With r2SCAN+rVV10, we obtain for MeNH2 adsorbed on hydroxylated monoclinic ZrO2(-111), with 4.5 bridging OH per nm² (coverage 0.75 per nm², intact) (remark: a bond of the surface opens) a shortest bond from adsorbate N to surface Zr of 2.37 Å, a shortest hydrogen bond (N-H···O, from the adsorbate's H to the acceptor) of 1.87 Å, a largest change in N-H bond length on adsorption of 0.020 Å, a largest change in C-H bond length on adsorption of -0.010 Å and a largest change in C-N bond length on adsorption of 0.008 Å.